We ran RPBE//r2SCAN+rVV10 on the etch step (*O)SiF3 + HF(g) + H2O(g) → *OH + H2O(g) + SiF4(g) (HF breaking the last Si-O back bond, with H2O as the proton's relay; once the site has reacted with 1 HF) on hydroxylated low-quartz SiO$_{2}$(0001) with 9.7 geminal Si-OH per nm² (1.44 nm² cell) (remark: not checked against measurements) and found that its co-adsorption energy of both molecules before reaction (negative if bound) is -0.70 eV, its reaction energy (from the separated reactants to the separated products) is -1.08 eV, its reaction energy (from the separated reactants to the adsorbed products, before desorption) is -0.31 eV and its desorption energy of both gaseous products is -0.77 eV.